Calculated properties

formula  symmetry  theory  result
GaRhO3  R-3  r²SCAN  bulk elastic modulus 236 GPa
Sc4GeSeS2  P2/m  r²SCAN  interband imaginary permittivity ε″ at 0.5 eV 11; interband imaginary permittivity ε″ at 0.75 eV 15; interband imaginary permittivity ε″ at 1 eV 7.7; interband imaginary permittivity ε″ at 1.25 eV 7.3; interband imaginary permittivity ε″ at 1.5 eV 6.9; interband imaginary permittivity ε″ at 2 eV 9.2
Sc3ZrPt12  P4/mmm  r²SCAN  ε′(633 nm) 20; dielectric loss factor ε″ at 633 nm wavelength 34
KGdSiSe4  P21  r²SCAN+rVV10  K 3p orbital occupancy per atom 6.0; potassium 3p band centre (filled states only, valence band top at zero) -13.24 eV; Gd 5d orbital occupancy per atom 1.7; Gd 4f orbital occupancy per atom 7.1; gadolinium 4f band centre (filled states only, valence band top at zero) -4.62 eV; Si 3p orbital occupancy per atom 2.3
Sc6GeAs5  C2/m  r²SCAN  average QTAIM charge of Sc 1.65 e; average QTAIM charge of Ge -1.64 e; average QTAIM charge of As -1.65 e
Na3Sr2YbSb2As  Amm2  r²SCAN+rVV10 shifted to the HSE06 gap  refractive index n_a at 589 nm 2.71; refractive index for 589 nm light polarised parallel to the b-axis 3.08; RI at 589 nm (along c) 2.96
CsClO3  R3m  r²SCAN  average QTAIM charge of Cs 0.91 e; average QTAIM charge of Cl 2.14 e; average QTAIM charge of O -1.02 e
LiAc2HS3  Immm  r²SCAN  EFG tensor eigenvalue V_zz for H 0.093 ×10²¹ V/m²; asymmetry parameter of the electric field gradient at H 0.22; magnitude of C_Q(H) 0.0064 MHz; highest NQR transition frequency for H 0.0052 MHz
BaSr2(BO3)2  C2/m  r²SCAN  magnitude of C_Q(Sr) 46.3 MHz; highest NQR transition frequency for Sr 7.72 MHz; EFG tensor eigenvalue V_zz for B 2.66 ×10²¹ V/m²; asymmetry parameter of the electric field gradient at B 0.15; magnitude of C_Q(B) 2.61 MHz; highest NQR transition frequency for B 1.31 MHz
K2Ag2ZrSe4  C222  r²SCAN+rVV10  calculated smallest valence-to-conduction band separation at the same k-point 2.18 eV
BaCa2Ag3  P4/mmm  r²SCAN  average QTAIM charge of Ba 1.08 e; average QTAIM charge of Ca 1.34 e; average QTAIM charge of Ag -1.25 e
Ti2Mo2C3  C2/m  r²SCAN  interband imaginary permittivity ε″ at 0.5 eV 62; interband imaginary permittivity ε″ at 0.75 eV 37; interband imaginary permittivity ε″ at 1 eV 30; interband imaginary permittivity ε″ at 1.25 eV 28; interband imaginary permittivity ε″ at 1.5 eV 27; interband imaginary permittivity ε″ at 2 eV 23
Sr3NiC4  C2/m  r²SCAN  average interband contribution to Im(ε) in the 800–2500 nm range 10
ScTi2Nb  P4/mmm  r²SCAN  density of states at the Fermi level 1.51 per eV per atom
LiPaNi4  F-43m  r²SCAN  average QTAIM charge of Li 0.85 e; average QTAIM charge of Pa 1.36 e; average QTAIM charge of Ni -0.55 e
Y2ScAu6  C2/m  r²SCAN  EFG tensor eigenvalue V_zz for Y 1.70 ×10²¹ V/m²; asymmetry parameter of the electric field gradient at Y 0.60; EFG tensor eigenvalue V_zz for Sc 0.47 ×10²¹ V/m²; asymmetry parameter of the electric field gradient at Sc 0.98; magnitude of C_Q(Sc) 2.52 MHz; highest NQR transition frequency for Sc 0.484 MHz
InHF  C2/m  r²SCAN+rVV10  ħω_p (intraband, unscreened) 2.12 eV; minimum unscreened plasma energy over polarizations 1.07 eV; lowest plasmon energy ħω_pl 5.33 eV; interband absorption onset energy 0.32 eV; solar absorptance of an opaque sample 66 %; luminous transmittance of a 10 nm thick film 62 %
YCoIn5  P4/mmm  r²SCAN  ε′(633 nm) 7.5; dielectric loss factor ε″ at 633 nm wavelength 38
MgHf4InC2  P-6m2  r²SCAN  reflectance at a wavelength of 450 nm 43 %; reflectance at a wavelength of 550 nm 44 %; reflectance at a wavelength of 633 nm 46 %; reflectance at a wavelength of 650 nm 49 %
Ca2RuNbO6  P21/m  r²SCAN  magnitude of C_Q(Nb) 39.3 MHz; highest NQR transition frequency for Nb 6.53 MHz
Ac2MnSnO6  C2/m  HSE  max abs(m) in Mn atomic spheres 4.21 μB
AgSnO(AsO4)  C2/c  r²SCAN  shear elastic modulus 37.3 GPa; Young modulus 99.6 GPa; Poisson coefficient 0.34; ρ 6.03 g/cm³; B 94.9 GPa; Ranganathan–Ostoja-Starzewski anisotropy index 2.6
AgCoTeO6  Cc  r²SCAN+U  m_h* (14° from c*) 1.1 m_e; hole band mass in a direction inclined at 14° to [100] 2.7 m_e; effective hole mass parallel to b 4.2 m_e
Ca3Pd6Bi5  Immm  r²SCAN  Ca-3d N(E_F) per eV per Ca atom 0.29; Pd-4d N(E_F) per eV per Pd atom 0.29; Bi-6s N(E_F) per eV per Bi atom 0.035; Bi-6p N(E_F) per eV per Bi atom 0.49